r2SCAN predicts that indium on the strontium site (In(Sr)) (9-fold site) in n = 3 Ruddlesden–Popper Sr4Ti3O10 (In doping level: 12.5%) (remark: doubtful: the result may have an error that comes from the set-up or the analysis) has a mean distance from the doped site to its 9 nearest neighbours of 2.585 Å.
LDA gives the (111) surface of VRh3 [Pm-3m] (8.7 Å film) a density of states within about 0.2 eV of the Fermi level of 1.122 states/eV per atom.
r2SCAN gives a neutral chlorine vacancy (V(Cl)) (site 1 of 2) in Na2LiIrCl6 [R3, rhombohedral] (40-atom supercell) a mean outward shift of the defect site's first shell of neighbours of 0.080 Å and a largest shift of a host atom of 0.311 Å.
LDA predicts that a (110) thin film of Fe2Ge (thickness ≈ 11 Å, Ru substituted for the outermost Fe) has a work function of 4.6 eV.
HSE12s gives a neutral chromium antisite on the aluminum site (Cr(Al)) in Ti4CrAlN2 [P-6m2, hexagonal] (32-atom supercell) a largest spin moment on one atom of 3.851 μB.
r2SCAN+rVV10 predicts that niobium on the platinum site (Nb(Pt)) (site 1 of 2) in TiSnPt2S8 [P2/m, monoclinic] (on 1 of 4 sublattice sites) has a calculated gap between filled and empty levels of 0.000 eV and a calculated widest gap near the Fermi level of 0.237 eV.
HSE06 gives CdHg2Se2Te(100) surface [Cmc21, orthorhombic] (slab thickness = 13.2 Å) an electron affinity of 4.4 eV.
MS-PBEl gives a neutral aluminum vacancy (V(Al)) (8-fold site) in Ni3Cu3Al2 [R3m, rhombohedral] (32-atom supercell) a density of states within about 0.4 eV of the Fermi level of 0.580 states/eV per atom.
r2SCAN gives ScZr2Bi(001) surface [Cmcm, orthorhombic] (slab thickness = 6.4 Å) a mean distance to the nearest neighbour of 2.996 Å, a distance between the film's outermost nuclei of 4.479 Å and a shortest distance between two atoms of 2.937 Å.
HSE06 predicts that L10 VIr(101) surface [P4/mmm, tetragonal] (slab thickness = 13.1 Å) (remark: doubtful: it includes the strain energy of another functional's geometry) has a surface energy of 2.3 J/m².
PBEsol gives BaPtGa2 [R-3m, rhombohedral] a bulk modulus of 67 GPa.
HSE06 gives Sc3Ga3Al2N8 [P-4, tetragonal] a calculated widest gap near the Fermi level of 4.070 eV and a calculated gap between filled and empty levels of 4.070 eV.